{"compound": "Ge20H46N2O2Zn2", "space_group": "P-1, #2", "method": "HSE06+D3", "calculated direct gap E_g,dir [eV]": 3.884}
{"compound": "InGa3Te2Se2", "space_group": "Cm", "system": "-2% uniaxial strain along [010]", "method": "HSE06+D3", "calculated direct gap E_g,dir [eV]": 1.142, "E_strain [meV per atom]": 2.830, "axial stress under uniaxial loading (tensile positive) [GPa]": -1.466}
{"compound": "Y3AgPd2Si2Ge", "space_group": "Amm2, #38", "system": "uniaxially strained by +1% along [100]", "method": "r²SCAN", "longest center-to-vertex distance in the Ag coordination polyhedron [Å]": 3.268, "strain averaged over the two transverse directions [%]": -0.416}
{"compound": "Y2H2BrI3", "space_group": "P-3m1, #164", "system": "P-3m1 ordering, 5% unlike pairs", "method": "rev-vdW-DF2", "average volume per atom [A^3/atom]": 25.1}
{"compound": "ScHfPd4Si2", "space_group": "Amm2", "method": "r²SCAN", "density of states within about 0.2 eV of the Fermi energy [states/eV per atom]": 0.420, "modulus of rigidity (Hill average) [GPa]": 69.68, "E_Hill [GPa]": 183.8, "Hill-averaged Poisson ratio": 0.319, "v_L (polycrystal) [km s⁻¹]": 5.325, "transverse elastic wave velocity in the polycrystal [km s⁻¹]": 2.745}
{"compound": "Nb3Co3Ge2Si", "space_group": "P-62m", "system": "on the lattice of Nb3Ru3Ge2Si", "method": "GGA-PBEsol", "net magnetization [μB per atom]": 0.20}
{"compound": "Tl4SSe", "space_group": "C2/m", "method": "r2SCAN+rVV10", "formation energy [eV/atom]": -0.42}
{"compound": "GaNbO4", "space_group": "P1", "system": "P1 order with 59% unlike pairs", "method": "r²SCAN", "formation energy [eV/atom]": -2.52}
{"compound": "LaYAl2", "space_group": "Fm-3m, #225", "method": "PET-OMat-S (machine-learned potential)", "modulus of rigidity (Hill average) [GPa]": 33.55, "E_Hill [GPa]": 83.80, "total-energy difference E − E_P4/mmm [meV per atom]": 6.89, "Hill-averaged Poisson ratio": 0.249, "v_L (polycrystal) [km s⁻¹]": 4.669, "transverse elastic wave velocity in the polycrystal [km s⁻¹]": 2.700}
{"compound": "MnS2", "space_group": "P6_3mc, #186", "system": "(0001) biaxial strain, ε = -3.6%", "method": "r2SCAN+rVV10", "net magnetization [μB per atom]": 0.99}
{"compound": "Tl2PBi", "space_group": "I-42d, #122", "method": "PET-OMAD-S (machine-learned potential)", "lowest Γ-point phonon frequency excluding acoustic modes (imaginary reported as negative) [cm^-1]": 17.59}
{"compound": "Zr3Nb3Ir2", "space_group": "Pmm2, #25", "system": "[100]–[001] shear strain: +2.25%", "method": "GGA-PBEsol", "density of states within about 0.2 eV of the Fermi energy [states/eV per atom]": 0.819, "E_strain [meV per atom]": 1.405, "shearing stress [GPa]": 1.121}